Simulation summary

Compound & Space group & Case & Functional & Strain normal to the (0001) plane [%] \\
\hline
CdZnO2 & P3m1 & +1.5% biaxial strain in the (0001) plane & r2SCAN & -1.528 \\
Pb4GeSeTe4 & R3m, rhombohedral & -0.8% (0001) biaxial strain & PBEsol & 0.845 \\
anti-CdCl2-type cesium oxide & - & +1% (0001) biaxial strain & PBEsol & -0.622 \\
ordered Ge0.5Si0.5O2 & P321, trigonal & -0.8% (0001) biaxial strain & r2SCAN & 0.231 \\